Computed values

formula	symmetry	system	theory	remark	result	lab value
rhombohedral Ga2InN5Sc2	R-3m, no. 166	neutral gallium-on-indium antisite, simulation box of 40 atoms	OFR2	-	calculated max. energy gap near E_F 1.087 eV; calculated E_LUMO − E_HOMO 1.087 eV	-
Cd6S2Se3Te	P31m	(10-10) surface, 19.3 Å film	Stillinger-Weber (force field)	-	surface formation energy 0.81 J/m²	-
tetragonal Al2BGaN4	I-4, no. 82	substitutional zinc on the gallium site, site fraction 1/5	DFT (r2SCAN)	-	total spin moment per cell 1 μ_B; largest local magnetic moment (spin contribution) 0.113 μ_B	-
rhombohedral In2O5Zn2	R3m, no. 160	-	r²SCAN+D3(BJ)-ATM	-	average electron effective mass 0.19 m0	-
tetragonal AuBa2	I4/mcm, no. 140	-	r²SCAN+SOC	-	electronic density of states near the Fermi level (within about 0.4 eV) 0.916 states/eV per atom	-
tetragonal Cl5Cs2OTa	I4mm, no. 107	neutral vacant oxygen site, simulation box of 36 atoms	WC	doubtful: the moment doesn't fit the electron count, so bands are partly filled on this k-mesh	calculated max. energy gap near E_F 2.731 eV; calculated E_LUMO − E_HOMO 0.000 eV	-
Ti3Co2Ga3	P31m	neutral Ga vacancy, 24-atom cell	vdW-DF2	-	electronic density of states near the Fermi level (within about 0.4 eV) 0.685 states/eV per atom	-
SiO2	Ama2	S substituting for O (site 1 of 3), 1 in 32	DFT (r2SCAN)	-	calculated max. energy gap near E_F 5.409 eV; calculated E_LUMO − E_HOMO 5.409 eV	undoped SiO2 (amorphous): band gap = 8.8 eV (photoconductivity threshold taken as the gap)
orthorhombic AgCa2Pd2	Immm, no. 71	-	hybrid DFT (HSE06)	doubtful: it includes the strain energy of another functional's geometry	heat of formation -0.67 eV atom⁻¹	-
MgIrRhAl	F-43m	-	DFT (PBEsol)	-	wavenumber of the lowest-lying optical phonon at the Brillouin zone centre (negative if imaginary) 175.8 1/cm	-
tetragonal Ba2Fe3O8Y	P4/mmm, no. 123	substitutional bromine on the oxygen site (site 1 of 3), 6.25% Br-doped	DFT (r2SCAN)	not the ground state	electronic density of states near the Fermi level (within about 0.4 eV) 0.094 states/eV per atom; spin polarization P close to the Fermi level -25.05 %; total spin moment per cell 28.56 μ_B; largest local magnetic moment (spin contribution) 3.818 μ_B	-
monoclinic AcNa2SbTe4	P2/m, no. 10	substitutional bromine on the tellurium site (next to 1 Ac, 3 Na and 2 Sb), site fraction 1/16	r²SCAN+D3(BJ)+SOC	doubtful: it includes the strain energy of another functional's geometry	substitutional energy -0.88 eV	-
MgSc4AgZn2	R-3m	(11-20) surface, 9.6 Å film	DFT (PBEsol)	-	work function Φ 3.86 eV	-
Rh2WO6	P42/mnm	Cr substituting for W, 1 in 4	LDA+U	-	electronic density of states near the Fermi level (within about 0.4 eV) 0.377 states/eV per atom; spin polarization P close to the Fermi level 11.33 %; total spin moment per cell 0.546 μ_B; largest local magnetic moment (spin contribution) 2.492 μ_B	-
triclinic Ba8CaSr2	P-1, no. 2	neutral vacant strontium site, simulation box of 33 atoms	AM05	-	electronic density of states near the Fermi level (within about 0.4 eV) 1.121 states/eV per atom	-
RaCrS2	-	(001) film, about 9 Å thick (on the ordered crystal's own axes)	DFT (r2SCAN)	-	electronic density of states near the Fermi level (within about 0.2 eV) 0.133 states/eV per atom; spin polarization P close to the Fermi level 99.97 %; largest local magnetic moment (spin contribution) 3.480 μ_B	-
rhombohedral BiTeY2	R-3m, no. 166	substitutional selenium on the tellurium site, site fraction 1/7	DFT (PBEsol)	-	electronic density of states near the Fermi level (within about 0.4 eV) 0.414 states/eV per atom	-
ferroelectric lithium metaniobate	-	substitutional boron on the lithium site, site fraction 1/8	hybrid DFT (HSE06)	doubtful: it includes the strain energy of another functional's geometry	substitutional energy 3.77 eV	-
orthorhombic Au2Ca5Sn	Fmmm, no. 69	neutral tin-on-calcium antisite (site 1 of 3), 32-atom supercell, referenced to the pure elements	DFT (r2SCAN)	-	E_f 0.03 eV	-
monoclinic Ca3Cu3Zn8	C2/m, no. 12	neutral vacant zinc site (5-fold site), simulation box of 28 atoms	DFT (r2SCAN)	-	electronic density of states near the Fermi level (within about 0.4 eV) 0.413 states/eV per atom	-
monoclinic CuS2Y	P2_1/c, no. 14	neutral hydrogen at an interstitial site, 32-atom supercell, referenced to the pure elements	r²SCAN+rVV10	-	E_f 1.28 eV	-
Sc6Sn2O	-	(0001) film, about 10 Å thick (on the ordered crystal's own axes)	HSE12s	-	calculated E_gap 0.00 eV	-
HfSn2S2Se4	-	neutral S vacancy in a sheet, 27-atom cell, from the pure elements	DFT (PBEsol)	-	E_f 1.00 eV	-
tetragonal AlTi2	I4/mmm, no. 139	substitutional lead on the aluminum site, site fraction 1/9	DFT (PBEsol)	-	substitutional energy 0.73 eV	-
orthorhombic Co2Y2Zn (100) surface	Immm, no. 71	4.0 Å thick layer	N12	-	work function Φ 2.75 eV	-
NbNi2TiZn2	-	(10-10)-oriented film, t ≈ 15 Å, outermost Ni atoms replaced with Pt	DFT (PBEsol)	-	electronic density of states near the Fermi level (within about 0.2 eV) 0.705 states/eV per atom	-
B3 beryllium selenide	-	substitutional iridium on the beryllium site, site fraction 1/27	MS0	-	total spin moment per cell 3.001 μ_B; largest local magnetic moment (spin contribution) 1.558 μ_B	-
monoclinic ReS4Sn	Cm, no. 8	-	vdW-DF	doubtful: the cells may differ in a second way, such as a distortion that only some of them made, so their differences needn't come from the stated change	calculated E_gap 0.00 eV	-
tetragonal GaNb6Pt (100) surface	I4/mmm, no. 139	4.8 Å thick layer	DFT (PBEsol)	-	surface formation energy 2.18 J/m²	-
CoAg2Al2	I4mm	In substituting for Al (12-fold site), 1 in 10	hybrid DFT (HSE06)	doubtful	substitutional energy 0.25 eV	-
hexagonal Hf6MnP2	P-62m, no. 189	-	MACE-MPA-0 (machine-learned potential)	-	C44 88.10 GPa; maximum phonon frequency at Γ (simulation cell) 206.5 1/cm; isotropic Poisson ratio (VRH) 0.374	-
tetragonal AlCoIrTi	P4mm, no. 99	-	DFT (r2SCAN)	-	lattice parameter a 3.017 Å; c 5.799 Å; volumetric mass density 10.25 g/cm3; average nearest-neighbor distance 2.547 Å; shortest interatomic distance 2.515 Å	-